Computed values

We ran DFT-r2SCAN on SrNiRhGe2 in I-4m2 and found that its Ge 4p electron count per atom (filled states) is 3.1 and its normalized first moment of the occupied Ge 4p projected density of states about E_F is -3.28 eV.
We ran DFT-r2SCAN on monoclinic InPd4Sc in C2/m, #12 and found that its mean imaginary part of the interband dielectric function from 800 to 2500 nm is 34.
We ran r2SCAN+U on monoclinic Fe5Li7O12 in C2, #5 and found that its electron DOS effective mass is 7.3 m0, its effective density of states at the conduction band edge at 300 K is 4.9e+20 per cm³, its separation between the lowest conduction band and the next one of the same spin is 0.16 eV, its hole effective mass is 6.8 m0, its density of states effective mass of holes is 8.2 m0 and its valence band effective density of states N_v at 300 K is 5.9e+20 per cm³.
We ran r2SCAN+rVV10 on TiSbS4 in P2/m and found that its ρ × λ (worst axis) is 285 ×10⁻¹⁶ Ω m².
We ran DFT-r2SCAN on tetragonal Ir2ScZn in P4/mmm, #123 and found that its nearest-neighbour bond length d(Ir–Zn) is 2.71 Å and its nearest-neighbour bond length d(Sc–Ir) is 2.71 Å.
We ran DFT-r2SCAN on cubic GaMnNiPd in F-43m, #216 and found that its imaginary part of the dielectric constant due to interband transitions at 0.5 eV is 11, its imaginary part of the dielectric constant due to interband transitions at 0.75 eV is 8.1, its imaginary part of the dielectric constant due to interband transitions at 1 eV is 9.4, its imaginary part of the dielectric constant due to interband transitions at 1.25 eV is 11, its imaginary part of the dielectric constant due to interband transitions at 1.5 eV is 8.5 and its imaginary part of the dielectric constant due to interband transitions at 2 eV is 10.
We ran DFT-r2SCAN on tetragonal Au6CuGe in I4/mmm, #139 and found that its Cu 3d electron count per atom (filled states) is 9.8, its normalized first moment of the occupied Cu 3d projected density of states about E_F is -2.66 eV, its Au 5d electron count per atom (filled states) is 9.7, its normalized first moment of the occupied Au 5d projected density of states about E_F is -4.57 eV, its Ge 4s electron count per atom (filled states) is 1.7 and its normalized first moment of the occupied Ge 4s projected density of states about E_F is -8.59 eV.
When orthorhombic RbSe3Tl in Cmc21, #36 is calculated with r2SCAN+rVV10, the electron band mass is 0.49 m0.
We ran r2SCAN+U on Co2ScSbO6 in R3 and found that its m_h* (ab plane) is 6.8 m0 and its hole effective mass along c is 6.6 m0.
When hexagonal Pd2Pt3Sr in P6/mmm, #191 is calculated with DFT-r2SCAN, the real part ε_1 of the complex permittivity for 633 nm light is -9.8 and the imaginary part of the dielectric function at 633 nm is 22.
When monoclinic Au2Ga3La in C2/m, #12 is calculated with DFT-r2SCAN, the CIELAB lightness L* is 80, the a* (CIELAB colour) is 1, the CIE b* is 2 and the chroma C* is 3.
When rhombohedral CuGeNiSr in R3m, #160 is calculated with DFT-r2SCAN, the absorption cross section per unit volume of a small sphere in water from 400 to 700 nm is 29 μm²/μm³ and the absorption cross section per unit volume of a small sphere in water from 700 to 1350 nm is 5.7 μm²/μm³.
We ran DFT-r2SCAN on tetragonal HfSbSc in I4/mmm, #139 and found that its Sc 3d PDOS at E_F (states/eV/Sc atom) is 1.33, its Hf 5d PDOS at E_F (states/eV/Hf atom) is 1.10, its Sb 5s PDOS at E_F (states/eV/Sb atom) is 0.008 and its Sb 5p PDOS at E_F (states/eV/Sb atom) is 0.081.
When monoclinic Ba3Bi2S7 in C2/m, #12 is calculated with r2SCAN+SOC, the spin-splitting energy ΔE (VB) is 0.00 meV, the linear spin-splitting coefficient for holes is 0.00 eV Å, the conduction-band spin splitting is 0.00 meV and the coefficient α of the linear-in-k spin splitting in the conduction band is 0.00 eV Å.
When AuTi4N3 in P63/mmc is calculated with DFT-r2SCAN, the mean Bader basin volume V_Bader of Au is 22.9 Å³, the mean Bader basin volume V_Bader of Ti is 8.6 Å³ and the mean Bader basin volume V_Bader of N is 11.3 Å³.
We ran DFT-r2SCAN on tetragonal BeGeNa2Se4 in I-4, #82 and found that its theoretical smallest direct band-gap energy E_g,dir is 2.55 eV.